* Ge-substituted AlAs (F-43m, As-site dopant fraction 6.25%, dopant concentration 1.4×10²¹ cm⁻³), regularly spaced neutral dopants, constrained to the pristine r2SCAN cell, no SO coupling: LAK on r²SCAN geometries (remark: not checked against measurements) VBM position above E_F in the charged, jellium-compensated undoped cell with the same hole count 0.230 eV
* CdTe (F-43m) with Sb on 3.12% of the Te sites (4.5×10²⁰ cm⁻³), periodic array of neutral dopants, at the undoped r2SCAN+rVV10 lattice, no spin-orbit coupling: TASK on r²SCAN geometries (remark: not checked against measurements) E_VBM − E_F 0.092 eV, distance of the Fermi level below the bottom of the conduction band 1.967 eV
* Be-substituted BP (F-43m, B-site dopant fraction 6.25%, dopant concentration 2.7×10²¹ cm⁻³), regularly spaced neutral dopants, constrained to the pristine r2SCAN cell, no SO coupling: TASK on r²SCAN geometries (remark: not checked against measurements; the Fermi level is uncertain) E_VBM − E_F 0.573 eV, distance of the Fermi level below the bottom of the conduction band 1.961 eV
* Te-site-doped CdTe (F-43m) with 2.3×10²⁰ P atoms per cm³ (1.56% of that sublattice), without spin-orbit coupling, r2SCAN+rVV10 cell size and shape kept as before doping, periodically spaced neutral dopants: r²SCAN (remark: not checked against measurements) E_VBM − E_F (pristine host, rigid bands, equal hole concentration) 0.081 eV, g(E_F) of the undoped host in the rigid-band model at equal hole concentration 4.3e+21 per eV per cm³
* Sb-site-doped GaSb (F-43m) with 2.7×10²⁰ Si atoms per cm³ (1.56% of that sublattice), without spin-orbit coupling, r2SCAN+rVV10 cell size and shape kept as before doping, periodically spaced neutral dopants: LAK on r²SCAN geometries (remark: not checked against measurements) E_VBM − E_F (pristine host, rigid bands, equal hole concentration) 0.164 eV, g(E_F) of the undoped host in the rigid-band model at equal hole concentration 2.6e+21 per eV per cm³
* Ga-site-doped GaP (F-43m) with 7.7×10²⁰ Mg atoms per cm³ (3.12% of that sublattice), regularly spaced neutral dopants, constrained to the pristine r2SCAN cell, no SO coupling: HSE06 on r²SCAN geometries (remark: not checked against measurements) E_VBM − E_F (pristine host, rigid bands, equal hole concentration) 0.219 eV, g(E_F) of the undoped host in the rigid-band model at equal hole concentration 5.4e+21 per eV per cm³
* GaAlAs2 (P-4m2) with Mg on 6.25% of the Ga sites (6.8×10²⁰ cm⁻³), ordered alloy, periodic array of neutral dopants, at the undoped r2SCAN lattice, no spin-orbit coupling: HSE06 on r²SCAN geometries (remark: not checked against measurements) E_VBM − E_F 0.190 eV, distance of the Fermi level below the bottom of the conduction band 2.010 eV
* Si-site-doped SiGe (F-43m) with 3.7×10²⁰ Be atoms per cm³ (1.56% of that sublattice), chemically ordered alloy, periodic neutral impurities, r2SCAN lattice of the undoped host, spin-orbit coupling neglected: TASK on r²SCAN geometries (remark: not checked against measurements) E_VBM − E_F (pristine host, rigid bands, equal hole concentration) 0.329 eV, g(E_F) of the undoped host in the rigid-band model at equal hole concentration 3.6e+21 per eV per cm³
* AlSb (F-43m) with C on 1.56% of the Sb sites (2.7×10²⁰ cm⁻³), periodic array of neutral dopants, at the undoped r2SCAN+rVV10 lattice, no spin-orbit coupling: LAK on r²SCAN geometries (remark: not checked against measurements) E_VBM − E_F 0.105 eV, distance of the Fermi level below the bottom of the conduction band 1.706 eV
* Ge-substituted AlSb (F-43m, Sb-site dopant fraction 6.25%, dopant concentration 1.1×10²¹ cm⁻³), without spin-orbit coupling, r2SCAN+rVV10 cell size and shape kept as before doping, periodically spaced neutral dopants: HSE06 on r²SCAN geometries (remark: not checked against measurements) E_VBM − E_F 0.273 eV, distance of the Fermi level below the bottom of the conduction band 1.940 eV
* GaP (F-43m) with Zn on 1.56% of the Ga sites (3.9×10²⁰ cm⁻³), periodic array of neutral dopants, at the undoped r2SCAN lattice, no spin-orbit coupling: r²SCAN (remark: not checked against measurements) VBM position above E_F in the charged, jellium-compensated undoped cell with the same hole count 0.137 eV
* In-site-doped InP (F-43m) with 6.1×10²⁰ Ca atoms per cm³ (3.12% of that sublattice), without spin-orbit coupling, r2SCAN+rVV10 cell size and shape kept as before doping, periodically spaced neutral dopants: r²SCAN (remark: not checked against measurements) VBM position above E_F in the charged, jellium-compensated undoped cell with the same hole count 0.175 eV
* 2H-WS2 (P63/mmc) substitutionally doped with nitrogen to 3.7×10²⁰ cm⁻³ (1% of the sulfur sites), bulk layered host at its undoped r2SCAN+rVV10 lattice constants, regularly spaced neutral dopants, without spin-orbit effects: TASK on r²SCAN+rVV10 geometries (remark: not checked against measurements) VBM position above E_F in the charged, jellium-compensated undoped cell with the same hole count 0.279 eV
* Ga-site-doped GaSb (F-43m) with 2.7×10²⁰ Be atoms per cm³ (1.56% of that sublattice), without spin-orbit coupling, r2SCAN+rVV10 cell size and shape kept as before doping, periodically spaced neutral dopants: r²SCAN (remark: not checked against measurements) E_VBM − E_F 0.162 eV, distance of the Fermi level below the bottom of the conduction band 0.681 eV
* GaP (F-43m) with Be on 3.12% of the Ga sites (7.7×10²⁰ cm⁻³), periodic array of neutral dopants, at the undoped r2SCAN lattice, no spin-orbit coupling: HSE06 on r²SCAN geometries (remark: not checked against measurements) E_VBM − E_F (pristine host, rigid bands, equal hole concentration) 0.219 eV, g(E_F) of the undoped host in the rigid-band model at equal hole concentration 5.4e+21 per eV per cm³
* InAlP2 in the P-4m2 structure with 6.25% substitution of Al by Zn (6.8×10²⁰ cm⁻³), chemically ordered alloy, periodic neutral impurities, r2SCAN lattice of the undoped host, spin-orbit coupling neglected: HSE06 on r²SCAN geometries (remark: not checked against measurements) E_VBM − E_F (pristine host, rigid bands, equal hole concentration) 0.219 eV, g(E_F) of the undoped host in the rigid-band model at equal hole concentration 6.5e+21 per eV per cm³